{"formula": "AgMoCl₆", "sg": "R-3", "case": "Nb-on-Mo substitution, site fraction 1/4", "xc": "PBEsol+DMFT", "largest screened d-shell local moment in the paramagnetic phase [Bohr magnetons]": 0.981, "largest unscreened (instantaneous) d-shell local moment [Bohr magnetons]": 1.886}
{"formula": "AuAg14Zn", "sg": "Amm2", "xc": "LDA", "electronic density of states near the Fermi level (within about 0.4 eV) [states/eV per atom]": 0.252}
{"formula": "Pd₂PtLa₂", "sg": "Immm", "case": "(001) facet, film thickness 4.0 Å", "xc": "r2SCAN+rVV10", "surface energy γ [J m⁻²]": 1.8}
{"formula": "NiRb₂H₄", "sg": "I4/mmm", "xc": "PET-OMat-S (machine-learned potential)", "remark": "without LO-TO splitting", "ω_max(Γ) [1/cm]": 1774}